DFT results

1. amorphous In-Ga-Zn oxide (In:Ga:Zn = 4:2:3), In atom (neighbours O at 2.02, 2.06, 2.14, 2.15 and 2.25 Å; nearest metal In at 3.26 Å; 4.81 Å from the defect) at an O vacancy holding one H (charge 0; as H on metal; the missing O was bonded to 1 In, 1 Ga and 2 Zn; nearest metals In at 1.7 Å, In at 2.2 Å, In at 2.3 Å, Zn at 2.9 Å and Ga at 3.4 Å): HSE06 on r²SCAN geometries (remark: a learned potential made the glass; this form is never the stable one in HSE06) spin-up minus spin-down s-electron count in the atomic PAW sphere 0.003 electrons, p-electron spin moment of the atom within its PAW sphere 0.002 electrons, d spin density integrated over the atom's PAW sphere 0.001 electrons
2. NiSi(010) (clean surface, Pnma indexing, b = shortest axis), C atom (bonded to H and 2 C, and to Si of the surface) of intact adsorbed CoCp(CO)2, surface coverage 0.89 nm⁻²: PBEsol ΔSCF on r²SCAN+rVV10 geometries (remark: its lab check passed, but had no case like this; the thin slab distorts; the surface is metastable, as it has a lower form; partly dissociated, with a bond stretched by over 18%; a bond of the surface opens) C 1s binding energy (referenced to the Fermi level, calibrated to one measured line) 284.29 eV